Relaxed structures from a DFT study of Si on Ga's site at the P core of the 30° Shockley partial in GaP (F-43m)

They can include metastable forms and reference structures, such as a clean host or a free molecule. Learned potentials proposed many of the starting structures, and made any amorphous part.

The defect in the dipole's cell (Ga287P288Si, charge -1), relaxed in r2SCAN:
576
Lattice="20.6184 -18.908 0.9328 19.5518 18.908 -0.8187 0 0 15.4207" pbc="T T T"
P 12.019 9.039 -0.34
Ga 27.631 9.864 -0.277
P 16.522 5.874 -0.171
Ga 25.448 6.688 -0.195
P 18.739 9.026 -0.153
P 25.421 9.045 -0.199
Ga 14.261 9.822 -0.22
P 14.287 12.187 -0.194
P 21.075 2.746 -0.065
Ga 16.61 3.514 -0.102
Ga 23.293 3.538 -0.09
P 23.229 5.895 -0.143
Ga 18.76 6.665 -0.141
Ga 20.97 9.818 -0.148
P 20.979 12.178 -0.114
Ga 16.53 12.969 -0.122
Ga 23.205 12.975 -0.143
P 23.243 15.332 -0.069
Si 14.509 0.381 0.035
Ga 21.19 0.389 0.045
P 16.592 15.329 -0.037
Ga 18.836 16.131 -0.01
P 12.398 -0.387 0.103
Ga 25.828 -2.747 0.231
Ga 12.456 -2.779 0.254
P 28.168 -6.674 0.391
Ga 10.3 -5.922 0.418
P 10.271 -3.583 0.408
P 30.425 -3.452 0.39
Ga 30.408 -5.84 0.483
P 8.079 -6.702 0.57
Ga 5.911 -2.76 0.698
Ga 32.693 -2.704 0.83
P 6.027 -0.4 0.875
Ga 3.851 0.396 0.913
P 39.628 -0.409 1.077
Ga 37.432 0.394 1.129
P 32.865 -0.358 1.232
P 4.076 2.761 1.164
Ga 6.351 3.515 1.244
P 6.392 5.89 1.332
Ga 33.165 3.602 1.443
P 33.202 5.952 1.476
Ga 8.642 6.654 1.502
P 10.969 2.69 1.642
P 30.952 2.887 1.609
Ga 28.762 6.743 1.609
P 28.744 9.088 1.628
Ga 10.894 9.854 1.561
P 13.168 5.868 1.654
P 26.563 5.908 1.723
Ga 15.398 6.671 1.743
P 15.387 9.034 1.719
Ga 24.306 9.824 1.738
P 9.098 -0.542 1.769
P 24.408 2.75 1.84
Ga 13.183 3.499 1.76
Ga 26.618 3.546 1.777
P 19.887 5.89 1.795
Ga 22.112 6.677 1.785
P 22.084 9.033 1.776
Ga 17.624 9.82 1.772
P 17.641 12.181 1.806
P 24.302 12.177 1.77
Ga 19.875 12.973 1.824
P 15.583 -0.364 1.942
P 28.885 -0.393 1.882
Ga 24.536 0.391 1.937
P 17.73 2.753 1.85
Ga 19.958 3.536 1.853
P 19.929 15.333 1.906
Ga 22.164 16.137 1.884
P 22.323 -0.404 1.972
Ga 11.168 0.353 2.047
Ga 17.84 0.404 1.955
P 18.01 -16.144 2.125
Ga 20.237 -15.348 2.097
P 20.235 -3.545 2.105
Ga 15.738 -2.766 2.098
Ga 22.459 -2.762 2.109
P 20.298 -12.984 2.17
Ga 15.865 -12.182 2.222
Ga 22.532 -12.201 2.184
P 15.869 -9.825 2.241
P 22.552 -9.837 2.207
Ga 18.089 -9.046 2.203
P 18.068 -6.685 2.184
P 24.779 -6.694 2.222
Ga 13.598 -5.908 2.249
Ga 20.292 -5.906 2.171
P 13.541 -3.546 2.2
P 26.973 -3.538 2.199
Ga 29.205 -2.711 2.24
Ga 30.937 0.628 2.242
Ga 24.789 -9.059 2.252
Ga 27.015 -5.901 2.291
P 29.281 -9.869 2.395
Ga 11.411 -9.037 2.352
P 11.383 -6.68 2.36
P 31.534 -6.671 2.445
Ga 9.165 -2.756 2.357
Ga 6.965 -5.936 2.519
P 6.981 -3.599 2.587
Ga 33.786 -5.913 2.655
P 33.838 -3.551 2.739
Ga 36.105 -2.78 2.831
Ga 7.27 0.372 2.822
P 2.763 -0.401 2.852
Ga 0.559 0.398 2.916
P 36.331 -0.421 3.037
Ga 34.141 0.359 3.131
P 7.481 2.725 3.194
P 34.249 2.75 3.327
Ga 32.096 6.734 3.416
Ga 9.755 3.445 3.49
Ga 29.887 3.701 3.547
P 9.773 5.837 3.467
P 29.858 6.025 3.537
P 12.019 9.033 3.512
Ga 12.011 6.65 3.56
Ga 14.258 9.824 3.635
Ga 27.635 9.843 3.578
P 14.352 2.746 3.714
P 27.728 2.759 3.697
P 16.531 5.891 3.686
P 23.231 5.893 3.71
Ga 18.764 6.675 3.717
Ga 25.449 6.688 3.657
P 18.743 9.034 3.702
P 25.419 9.043 3.655
Ga 20.973 9.823 3.708
P 14.28 12.192 3.662
P 20.982 12.182 3.742
Ga 16.524 12.97 3.736
Ga 23.209 12.975 3.714
Ga 27.801 0.376 3.825
P 21.076 2.746 3.788
Ga 16.586 3.535 3.759
Ga 23.292 3.534 3.762
P 16.579 15.332 3.826
P 23.252 15.336 3.792
Ga 18.822 16.132 3.846
P 18.973 -0.399 3.886
P 25.605 -0.405 3.902
Ga 14.446 0.399 3.929
Ga 21.192 0.388 3.878
P 21.339 -16.14 4.017
Ga 23.585 -15.351 4.028
P 16.885 -3.528 4.03
Ga 19.104 -2.757 4.014
P 12.245 -0.417 4.035
Ga 16.905 -15.351 4.068
P 16.964 -12.986 4.133
P 23.646 -12.985 4.113
Ga 19.187 -12.198 4.104
P 19.201 -9.833 4.128
Ga 21.43 -9.052 4.13
P 21.413 -6.69 4.108
Ga 16.942 -5.896 4.101
Ga 23.645 -5.912 4.135
P 23.588 -3.551 4.059
Ga 12.421 -2.769 4.138
Ga 25.818 -2.756 4.093
Ga 25.891 -12.209 4.18
P 12.54 -9.829 4.247
P 25.917 -9.838 4.195
Ga 14.756 -9.046 4.176
P 14.732 -6.69 4.158
P 28.171 -6.67 4.245
P 30.438 -3.448 4.24
Ga 28.161 -9.051 4.296
Ga 10.266 -5.895 4.31
Ga 30.412 -5.837 4.335
P 10.217 -3.528 4.326
P 8.066 -6.717 4.43
Ga 5.931 -2.783 4.555
Ga 32.729 -2.735 4.671
P 6.12 -0.417 4.732
Ga 31.003 0.626 4.723
Ga 3.909 0.396 4.787
P 39.59 -0.406 4.934
Ga 37.387 0.396 5.003
P 4.082 2.763 5.022
P 33.05 -0.414 5.076
Ga 6.342 3.539 5.1
P 6.391 5.905 5.188
Ga 33.185 3.608 5.273
P 33.209 5.955 5.322
P 30.987 2.871 5.425
Ga 8.643 6.66 5.357
Ga 10.895 9.855 5.414
P 10.934 2.667 5.509
P 13.149 5.871 5.522
Ga 28.756 6.74 5.49
P 28.744 9.081 5.495
Ga 13.177 3.501 5.607
Ga 26.608 3.546 5.613
P 19.89 5.891 5.649
P 26.556 5.906 5.579
Ga 15.389 6.667 5.598
Ga 22.114 6.675 5.638
P 15.383 9.031 5.573
P 22.082 9.031 5.631
Ga 17.621 9.817 5.626
Ga 24.304 9.815 5.595
P 24.293 12.167 5.631
P 29.059 -0.342 5.729
P 17.733 2.75 5.694
P 24.4 2.748 5.696
Ga 19.955 3.535 5.705
P 17.64 12.177 5.659
Ga 19.873 12.97 5.677
Ga 22.152 16.137 5.737
P 15.682 -0.405 5.807
P 22.293 -0.406 5.831
Ga 17.878 0.395 5.808
Ga 24.498 0.388 5.811
P 19.922 15.33 5.756
P 18 -16.142 5.983
Ga 20.229 -15.346 5.954
P 20.294 -12.981 6.026
Ga 22.529 -12.196 6.04
P 18.063 -6.678 6.033
Ga 20.287 -5.903 6.025
P 13.579 -3.573 6.03
P 20.226 -3.543 5.957
Ga 15.773 -2.764 5.962
Ga 22.45 -2.762 5.964
Ga 11.158 0.349 6.03
Ga 15.87 -12.18 6.072
P 15.87 -9.824 6.094
P 22.551 -9.831 6.063
Ga 24.79 -9.052 6.111
Ga 18.088 -9.04 6.055
P 24.785 -6.685 6.079
Ga 13.616 -5.929 6.093
Ga 27.024 -5.888 6.146
P 26.993 -3.52 6.052
Ga 29.232 -2.679 6.089
Ga 11.423 -9.083 6.188
P 11.412 -6.742 6.178
P 29.281 -9.866 6.251
P 31.531 -6.671 6.301
Ga 6.957 -5.963 6.383
Ga 9.163 -2.889 6.368
Ga 33.781 -5.911 6.519
P 6.951 -3.621 6.47
P 33.824 -3.547 6.615
Ga 36.087 -2.767 6.695
P 2.743 -0.401 6.683
Ga 0.548 0.401 6.744
Ga 7.067 0.391 6.753
P 36.261 -0.402 6.923
Ga 34.053 0.421 7.047
P 7.456 2.729 7.047
P 9.157 -0.605 7.083
P 34.233 2.787 7.192
P 9.765 5.841 7.324
Ga 32.095 6.712 7.271
Ga 9.75 3.451 7.359
Ga 29.892 3.591 7.383
P 29.874 5.947 7.384
Ga 12.004 6.662 7.42
P 12.015 9.041 7.37
Ga 27.626 9.835 7.436
P 27.707 2.772 7.543
P 16.536 5.897 7.538
Ga 25.445 6.677 7.515
P 25.415 9.032 7.512
Ga 14.258 9.822 7.49
P 14.284 12.187 7.515
Ga 27.871 0.419 7.62
P 14.375 2.739 7.555
P 21.075 2.744 7.643
Ga 16.597 3.541 7.6
Ga 23.291 3.534 7.619
P 23.227 5.891 7.567
Ga 18.767 6.678 7.569
P 18.742 9.035 7.557
Ga 20.971 9.82 7.563
P 20.972 12.178 7.599
Ga 16.527 12.969 7.588
Ga 23.196 12.966 7.573
P 25.654 -0.394 7.73
Ga 14.619 0.391 7.746
Ga 21.19 0.387 7.749
P 16.584 15.329 7.671
P 23.216 15.322 7.65
Ga 18.825 16.132 7.699
P 12.47 -0.451 7.827
P 18.983 -0.4 7.76
P 21.336 -16.139 7.87
Ga 16.903 -15.344 7.929
Ga 23.581 -15.347 7.886
P 16.894 -3.544 7.898
P 23.591 -3.543 7.912
Ga 19.106 -2.758 7.875
Ga 25.823 -2.747 7.94
P 16.961 -12.98 7.99
P 23.644 -12.983 7.967
Ga 19.184 -12.191 7.96
Ga 25.891 -12.213 8.043
P 19.199 -9.825 7.983
Ga 14.753 -9.057 8.032
Ga 21.429 -9.047 7.986
P 14.734 -6.701 8.016
P 21.412 -6.684 7.963
Ga 16.945 -5.905 7.964
Ga 23.645 -5.905 7.989
Ga 12.489 -2.819 7.971
P 12.537 -9.847 8.106
P 25.917 -9.841 8.054
P 28.167 -6.672 8.102
Ga 10.321 -6.063 8.146
P 30.425 -3.452 8.1
Ga 28.159 -9.052 8.153
Ga 30.408 -5.84 8.193
P 10.346 -3.752 8.156
P 8.073 -6.735 8.286
Ga 5.874 -2.783 8.422
Ga 32.694 -2.703 8.539
P 5.92 -0.415 8.615
Ga 3.767 0.411 8.666
P 39.61 -0.408 8.775
Ga 37.419 0.397 8.831
P 32.866 -0.356 8.94
P 4.06 2.766 8.886
Ga 6.339 3.516 8.977
P 6.388 5.888 9.052
Ga 33.165 3.602 9.154
P 33.201 5.951 9.189
Ga 8.639 6.655 9.219
P 10.986 2.686 9.341
P 30.952 2.886 9.32
Ga 28.76 6.729 9.321
P 28.747 9.071 9.341
Ga 10.893 9.853 9.274
P 9.22 -0.618 9.365
Ga 13.206 3.526 9.438
P 13.164 5.889 9.371
P 26.56 5.901 9.435
Ga 15.4 6.678 9.45
P 15.387 9.039 9.43
Ga 24.307 9.82 9.449
P 17.734 2.751 9.547
Ga 26.615 3.54 9.488
P 19.891 5.893 9.503
Ga 22.115 6.677 9.495
P 22.085 9.034 9.486
Ga 17.623 9.822 9.483
P 17.636 12.181 9.517
P 24.302 12.174 9.481
Ga 19.868 12.97 9.536
P 28.883 -0.393 9.592
P 24.405 2.747 9.551
Ga 19.955 3.537 9.558
P 19.909 15.329 9.617
Ga 22.136 16.133 9.602
P 15.695 -0.403 9.716
P 22.312 -0.402 9.689
Ga 11.315 0.355 9.691
Ga 17.885 0.397 9.682
Ga 24.528 0.388 9.651
P 18.004 -16.142 9.836
Ga 20.23 -15.344 9.809
P 20.229 -3.54 9.818
Ga 15.784 -2.763 9.825
Ga 22.454 -2.76 9.821
P 20.294 -12.98 9.88
Ga 15.864 -12.183 9.933
Ga 22.528 -12.198 9.896
P 22.548 -9.834 9.918
Ga 18.086 -9.039 9.916
P 18.063 -6.676 9.899
P 24.776 -6.692 9.935
Ga 20.288 -5.901 9.884
P 13.594 -3.579 9.9
P 26.97 -3.537 9.91
P 15.868 -9.826 9.954
Ga 24.787 -9.057 9.968
Ga 13.622 -5.936 9.953
Ga 27.013 -5.9 10.003
Ga 9.213 -2.908 10.031
Ga 29.203 -2.712 9.95
Ga 30.937 0.627 9.952
P 29.279 -9.869 10.108
Ga 11.431 -9.105 10.061
P 11.429 -6.771 10.068
P 31.533 -6.672 10.157
Ga 6.968 -5.945 10.233
P 6.981 -3.599 10.298
Ga 33.784 -5.914 10.366
P 33.836 -3.551 10.449
Ga 36.102 -2.779 10.542
Ga 7.226 0.327 10.491
P 2.683 -0.407 10.572
Ga 0.503 0.403 10.626
P 36.329 -0.42 10.746
Ga 34.139 0.36 10.842
P 7.511 2.679 10.889
P 34.246 2.752 11.04
Ga 32.099 6.725 11.138
Ga 9.783 3.434 11.203
P 9.776 5.829 11.174
P 12.018 9.034 11.229
Ga 29.887 3.699 11.26
P 29.859 6.022 11.251
Ga 12.011 6.651 11.277
Ga 14.258 9.824 11.347
Ga 27.635 9.84 11.287
P 14.372 2.749 11.404
P 27.727 2.758 11.409
P 16.537 5.897 11.392
P 23.231 5.892 11.422
Ga 18.768 6.678 11.423
Ga 25.449 6.686 11.368
P 18.745 9.036 11.412
P 25.419 9.04 11.366
Ga 20.974 9.823 11.418
P 14.278 12.192 11.374
Ga 16.522 12.97 11.449
Ga 23.206 12.975 11.425
Ga 27.8 0.375 11.537
P 21.075 2.746 11.497
Ga 16.598 3.541 11.45
Ga 23.291 3.534 11.473
P 20.981 12.181 11.451
P 16.574 15.331 11.539
P 23.245 15.331 11.494
P 18.979 -0.398 11.634
P 25.603 -0.405 11.614
Ga 14.52 0.402 11.594
Ga 21.195 0.389 11.61
Ga 18.815 16.131 11.562
P 21.327 -16.138 11.73
Ga 19.11 -2.757 11.738
P 12.355 -0.429 11.662
Ga 16.901 -15.35 11.781
Ga 23.574 -15.346 11.752
P 16.961 -12.984 11.846
P 23.641 -12.982 11.826
Ga 19.184 -12.196 11.816
P 19.198 -9.831 11.84
Ga 21.427 -9.051 11.842
P 21.41 -6.688 11.82
Ga 16.945 -5.895 11.83
Ga 23.643 -5.91 11.847
P 16.892 -3.526 11.773
P 23.586 -3.55 11.771
Ga 12.451 -2.791 11.803
Ga 25.816 -2.756 11.804
Ga 25.891 -12.219 11.904
P 25.917 -9.845 11.909
Ga 14.758 -9.049 11.893
P 14.736 -6.694 11.881
P 12.546 -9.841 11.98
Ga 28.159 -9.053 12.01
P 28.17 -6.671 11.956
Ga 10.302 -5.966 11.981
Ga 30.412 -5.838 12.047
P 10.281 -3.629 11.974
P 30.438 -3.448 11.951
P 8.077 -6.723 12.136
Ga 5.914 -2.759 12.265
Ga 32.729 -2.735 12.383
P 6.042 -0.405 12.418
Ga 31.005 0.624 12.434
Ga 3.858 0.39 12.475
P 39.571 -0.408 12.657
Ga 37.375 0.395 12.721
P 4.081 2.754 12.73
P 33.053 -0.415 12.789
Ga 6.366 3.479 12.82
P 6.398 5.866 12.897
Ga 33.185 3.608 12.99
P 33.209 5.956 13.045
P 30.987 2.87 13.137
Ga 8.643 6.647 13.068
Ga 10.892 9.853 13.128
P 9.094 -0.554 13.243
P 10.973 2.687 13.205
P 13.168 5.869 13.239
Ga 28.757 6.746 13.202
P 28.744 9.088 13.207
Ga 13.186 3.499 13.284
Ga 26.609 3.549 13.324
P 26.558 5.91 13.291
Ga 15.399 6.67 13.305
Ga 22.115 6.678 13.349
P 15.388 9.033 13.285
P 22.085 9.034 13.341
Ga 17.624 9.817 13.337
Ga 24.308 9.824 13.304
P 24.305 12.177 13.336
P 29.061 -0.343 13.439
P 24.4 2.749 13.407
P 17.733 2.753 13.4
Ga 19.96 3.536 13.415
P 19.889 5.891 13.359
P 17.642 12.178 13.37
Ga 19.874 12.971 13.388
Ga 22.158 16.136 13.445
Ga 24.504 0.39 13.527
P 19.926 15.33 13.465
P 15.622 -0.375 13.609
P 22.3 -0.406 13.553
Ga 11.172 0.339 13.553
Ga 17.869 0.407 13.552
P 17.995 -16.143 13.695
Ga 20.224 -15.345 13.668
P 20.292 -12.981 13.737
Ga 20.289 -5.906 13.741
P 13.561 -3.559 13.744
P 20.23 -3.545 13.676
Ga 15.756 -2.771 13.699
Ga 22.454 -2.763 13.68
Ga 15.869 -12.179 13.788
Ga 22.527 -12.196 13.753
P 15.869 -9.822 13.814
P 22.551 -9.831 13.773
Ga 24.79 -9.053 13.822
Ga 18.088 -9.043 13.772
P 18.065 -6.682 13.755
P 24.786 -6.686 13.788
Ga 13.608 -5.919 13.806
P 26.994 -3.521 13.762
Ga 29.233 -2.68 13.799
Ga 11.42 -9.065 13.913
P 11.405 -6.721 13.907
Ga 27.024 -5.888 13.856
Ga 9.176 -2.764 13.909
P 29.28 -9.875 13.96
P 31.53 -6.672 14.013
Ga 6.968 -5.93 14.085
Ga 33.78 -5.912 14.231
P 6.982 -3.592 14.156
P 33.824 -3.548 14.328
Ga 36.087 -2.768 14.41
P 2.737 -0.404 14.393
Ga 7.3 0.319 14.427
Ga 0.549 0.4 14.461
P 36.262 -0.404 14.644
Ga 34.055 0.419 14.763
P 7.503 2.693 14.768
P 34.235 2.784 14.905
P 9.775 5.837 15.031
Ga 32.09 6.729 14.99
Ga 9.768 3.444 15.061
Ga 29.894 3.596 15.094
P 29.874 5.954 15.096
Ga 12.008 6.659 15.129
Ga 27.878 0.421 15.33
P 14.372 2.665 15.281
P 27.709 2.775 15.254
P 25.663 -0.393 15.441
P 18.974 -0.402 15.482
P 21.34 -16.14 15.577
Ga 23.587 -15.351 15.592
Ga 16.903 -15.346 15.643
P 16.887 -3.545 15.62
P 23.597 -3.545 15.623
Ga 19.104 -2.762 15.591
P 16.963 -12.982 15.703
P 23.646 -12.986 15.675
Ga 19.186 -12.196 15.673
Ga 25.897 -12.223 15.744
P 19.203 -9.832 15.695
Ga 21.431 -9.051 15.697
Ga 14.747 -9.045 15.748
P 14.72 -6.685 15.736
P 21.417 -6.688 15.674
Ga 16.939 -5.911 15.681
Ga 23.649 -5.907 15.699
P 12.529 -9.824 15.833
P 25.919 -9.848 15.758
Ga 28.16 -9.056 15.861
